We ran DFT-r2SCAN on Nb at the Cu(111)/TaN(0001) coincidence interface with N-terminated WC-type TaN (on the highest-compression Cu site, 1 solute per 0.66 nm², 4:3 surface-cell ratio, 30° in-plane rotation, TaN under -0.6% and -0.6% strain) (remark: not checked against measurements; an idealized interface, with no sites tried inside the TaN; may depend strongly on the coverage; the two sides sheared, so it depends on the coverage) and found that its segregation energy relative to a substitutional site in bulk Cu (negative = favorable segregation) is 0.02 eV.
We ran DFT-r2SCAN on Y at the Σ3 (111)[1-10] symmetric tilt grain boundary in fcc Cu (substituting for Cu on the boundary plane, one solute atom per 0.66 nm²) (remark: this method missed its lab check) and found that its segregation energy relative to a substitutional site in bulk Cu (negative = favorable segregation) is 0.09 eV.
When interfacial F at coincident Cu(001)/TiN(001) (most stable interstitial site, one solute atom per 0.83 nm², matched at 13:9 surface cells, rotated by 33.7°, TiN strained by 1.5% and 1.5%) is calculated with DFT-r2SCAN (remark: not checked against measurements; an idealized interface, with no sites tried inside the TiN), the segregation energy relative to a substitutional site in bulk Cu (negative = favorable segregation) is -1.86 eV.
We ran DFT-r2SCAN on Ar at the coincidence-site-lattice interface Cu(111)/bcc Ta(110) (Cu-site substitution 3.1 Å from the interfacial plane, one impurity atom per 0.78 nm², supercell of 14:10 surface unit cells, 10.2° in-plane rotation, 3.1% and -2.7% strain applied to Ta) (remark: not checked against measurements; an idealized interface, with no sites tried inside the Ta) and found that its segregation energy relative to a substitutional site in bulk Cu (negative = favorable segregation) is -0.53 eV.
When Mg segregated to the coincidence interface between Cu(111) and C-terminated 3C-SiC(-1-1-1) (substitutional on Cu (0.8 Å from the interface plane, one solute per 0.72 nm²), 13:9 commensurate cells, misorientation 13.9°, SiC strains -1.4% and -1.4%) is calculated with DFT-r2SCAN (remark: not checked against measurements; an idealized interface, with no sites tried inside the SiC), the segregation energy relative to a substitutional site in bulk Cu (negative = favorable segregation) is -0.44 eV.
We ran DFT-r2SCAN on Si at the coincidence-site interface formed by Cu(111) and wurtzite-type AlN(0001) with Al termination (1 solute per 0.72 nm², 13:9 surface unit cell match, twist angle 13.9°, AlN strain -2.2% and -2.2%) (remark: not checked against measurements; an idealized interface, with no sites tried inside the AlN) and found that its ΔE_seg for the most stable segregation site, bulk Cu substitutional reference (negative = attractive) is -0.29 eV.
We ran r2SCAN+rVV10 on Al at the coincidence interface of Cu(111) with two sheets of 2H-MoS2 (solute at the most open of the Cu sites, 1.04 nm² of interface per solute, matching 19:12 surface unit cells, rotated 6.6°, MoS2 at -0.2% and -0.2% strain) (remark: not checked against measurements; an idealized interface, with no sites tried inside the MoS2) and found that its segregation energy relative to a substitutional site in bulk Cu (negative = favorable segregation) is 0.45 eV.
We ran DFT-r2SCAN on Zn at the coincidence interface of Cu(111) with Ti(0001) (substituting on the most compressed Cu site, one solute atom per 0.66 nm², matched at 4:3 surface cells, rotated by 30°, Ti strained by -0.6% and -0.6%) (remark: not checked against measurements; an idealized interface, with no sites tried inside the Ti) and found that its segregation energy relative to a substitutional site in bulk Cu (negative = favorable segregation) is -0.01 eV.